First-principles data

| Crystal | Space group | System | Method | Remark | Result |
|---|---|---|---|---|---|
| Pd2Al3 | P-3m1 | free-standing 0.44 nm diameter [0001] nanowire, 5 atoms per repeat, as Al3Pd2, 300 K, current along the wire | PBEsol on rescaled r2SCAN geometries | not checked against measurements | G_ball 1.28 G₀; ballistic electrical conductance divided by cross-section area 0.645 ×10¹⁵ S/m²; specific ballistic conductance (G/A) divided by its bulk value 1.40; σ/σ_bulk (same constant τ) 1.08 |
| ZrSi2 | Cmcm, orthorhombic | free-standing 0.93 nm diameter [100] nanowire, 15 atoms per unit cell, composition Zr5Si10, T = 300 K, transport along the wire axis | RPBE on rescaled r2SCAN geometries | not checked against measurements; partly reconstructed from the ideal cut; its moments gain little, and may vanish with more k-points; very sensitive to the Fermi level | conductance in the ballistic limit (Fermi energy shifted by -0.2 eV) 3.43 G₀; conductance in the ballistic limit (Fermi energy shifted by -0.1 eV) 1.97 G₀; conductance in the ballistic limit (Fermi energy shifted by +0.1 eV) 3.30 G₀; conductance in the ballistic limit (Fermi energy shifted by +0.2 eV) 3.77 G₀ |
| Nb3Al | Pm-3n | free-standing 0.77 nm diameter [111] nanowire, 24 atoms per repeat, as Al6Nb18, 300 K, current along the wire | RPBE on rescaled r2SCAN geometries | not checked against measurements; functionals differ widely on its moments | G_ball 4.92 G₀; ballistic electrical conductance divided by cross-section area 0.801 ×10¹⁵ S/m²; specific ballistic conductance (G/A) divided by its bulk value 0.796; σ/σ_bulk (same constant τ) 0.783; percentage of ballistic conductance carried by majority-spin electrons 38 % |
| OsSi | Pm-3m, cubic | free-standing 0.87 nm diameter [111] nanowire, 24 atoms per unit cell, composition Os12Si12, T = 300 K, transport along the wire axis | DFT-r2SCAN | not checked against measurements; another spin state competes | conductance in the ballistic limit (Fermi energy shifted by -0.2 eV) 8.70 G₀; conductance in the ballistic limit (Fermi energy shifted by -0.1 eV) 8.48 G₀; conductance in the ballistic limit (Fermi energy shifted by +0.1 eV) 4.98 G₀; conductance in the ballistic limit (Fermi energy shifted by +0.2 eV) 4.10 G₀ |